At the r2SCAN+rVV10 level, the (110) Zr3Fe2Cu surface (P4/mmm) (film thickness 8.8 Å) shows a surface energy of 2.11 J/m2. According to HISS, the (110) LiGaO2 surface (I-42d) (film thickness 4.7 Å) (remark: doubtful: it includes the strain energy of another functional's geometry) has a surface energy of 1.43 J/m2. At the PET-OMAD-S (machine-learned potential) level, the (110) BaZnIn4 surface (Cmcm) (film thickness 4.5 Å) shows a surface energy of 0.56 J/m2. At the HISS level, the (100) In2GaAlTe4 surface (I-42m) (film thickness 16.6 Å) (remark: doubtful: it includes the strain energy of another functional's geometry) shows a surface energy of 0.15 J/m2. According to PBEsol, the (100) Pd2Ge3 surface (Pnma) (film thickness 8.4 Å) has a surface energy of 1.56 J/m2. According to PBEsol, the (110) MnFe3Ni2 surface (P4mm) (film thickness 8.0 Å) has a surface energy of 2.34 J/m2. According to LDA, the (100) Zr5Ru surface (C2/m) (film thickness 20.5 Å) (remark: doubtful: it includes the strain energy of another functional's geometry) has a surface energy of 1.74 J/m2. According to WC, the (100) MgNiSi surface (P4/nmm) (film thickness 3.8 Å) has a surface energy of 1.51 J/m2. According to PBEsol, the (100) Ba4SbTe2Cl surface (I4/mmm) (film thickness 6.9 Å) has a surface energy of 0.29 J/m2. According to r2SCAN, the (001) Ba2GaSe surface (Cmcm) (film thickness 4.5 Å) has a surface energy of 0.52 J/m2. According to WC, the (11-20) V4AuAsN2 surface (P-6m2) (film thickness 4.5 Å) (remark: doubtful: it includes the strain energy of another functional's geometry) has a surface energy of 2.14 J/m2. At the r2SCAN+rVV10 level, the (100) SrNi4P2 surface (Cmmm) (film thickness 9.7 Å) (remark: doubtful: it includes the strain energy of another functional's geometry) shows a surface energy of 1.66 J/m2.